DFT results

monoclinic yttrium pentaphosphide [P21/m], self-trapped hole (STH) by r2SCAN meta-GGA (remark: no self-trapped carrier was found) → polaron binding energy 0.00 eV
zinc-blende cadmium monosulfide, cadmium vacancy diffusion, ion charge: 2, path: the easiest by r2SCAN on a learned potential's paths → E_mig 0.82 eV